Calculated properties

* gas-phase dissociation InMe2(OMe) → InMe(OMe) + CH3: CCSD(T)//ωB97X-D3(BJ) (remark: not checked against measurements) energy required to break the bond at T = 0 K 2.65 eV
* unimolecular gas-phase decomposition of Fe(OH) to Fe + OH: B2GP-PLYP-D3(BJ)//ωB97X-D3(BJ) (remark: not checked against measurements; a ground state's spin is unsure) energy required to break the bond at T = 0 K 3.33 eV
* gas-phase dissociation GaMe2(OCH2CF3) → GaMe2 + OCH2CF3: B2GP-PLYP-D3(BJ)//ωB97X-D3(BJ) (remark: not checked against measurements) energy required to break the bond at T = 0 K 4.39 eV
* reaction MoF₄Cl₂(g) → MoF₃Cl₂(g) + F(g): PBE0-D3(BJ)//ωB97X-D3(BJ) (remark: not checked against measurements) energy required to break the bond at T = 0 K 3.13 eV
* reaction Se(SiH₃)₂(g) → Se(SiH₃)(g) + SiH₃(g): B2GP-PLYP-D3(BJ)//ωB97X-D3(BJ) (remark: not checked against measurements) energy required to break the bond at T = 0 K 3.26 eV
* gas-phase dissociation AsHMe2 → AsMe2 + H: ωB97M-V//ωB97X-D3(BJ) (remark: not checked against measurements) energy required to break the bond at T = 0 K 3.03 eV
* reaction ZrHCl₂(g) → ZrHCl(g) + Cl(g): ωB97M-V//ωB97X-D3(BJ) (remark: not checked against measurements) energy required to break the bond at T = 0 K 5.34 eV
* gas-phase dissociation GaMe3(SMe2) → GaMe3 + Me2S: B2GP-PLYP-D3(BJ)//ωB97X-D3(BJ) (remark: not checked against measurements) energy required to break the bond at T = 0 K 0.61 eV
* gas-phase dissociation FeCp(OH) → Fe(OH) + Cp: B2GP-PLYP-D3(BJ)//ωB97X-D3(BJ) (remark: not checked against measurements; a ground state's spin is unsure) energy required to break the bond at T = 0 K 3.61 eV
* reaction SOBr(g) → SBr(g) + O(g): ωB97M-V//ωB97X-D3(BJ) (remark: not checked against measurements) energy required to break the bond at T = 0 K 4.64 eV
* gas-phase dissociation BHMeCl → BMeCl + H: B2GP-PLYP-D3(BJ)//ωB97X-D3(BJ) (remark: not checked against measurements) energy required to break the bond at T = 0 K 4.36 eV
* reaction MnOBr₂(g) → MnBr₂(g) + O(g): CCSD(T)//ωB97X-D3(BJ) (remark: not checked against measurements; some of this molecule's thresholds have a large triples correction; spin-contaminated) energy required to break the bond at T = 0 K 2.39 eV
* gas-phase dissociation MoCl4(NCMe) → MoCl4 + MeCN, NCMe: acetonitrile: r2SCAN-D4//ωB97X-D3(BJ) (remark: not checked against measurements) energy required to break the bond at T = 0 K 0.80 eV
* reaction MoOBr₂(g) → MoOBr(g) + Br(g): CCSD(T)//ωB97X-D3(BJ) (remark: not checked against measurements; some of this molecule's thresholds have a large triples correction) energy required to break the bond at T = 0 K 3.76 eV
* the gas-phase dissociation RhO(OH)2 → RhO(OH) + OH: CCSD(T)//ωB97X-D3(BJ) (remark: not checked against measurements; some of this molecule's thresholds have a large triples correction) energy required to break the bond at T = 0 K 3.12 eV
* gas-phase dissociation chd → C6H7 (SMILES [CH]1C=CC=CC1) + H, parent molecule: 1,3-cyclohexadiene: PBE0-D3(BJ)//ωB97X-D3(BJ) (remark: not checked against measurements) energy required to break the bond at T = 0 K 2.96 eV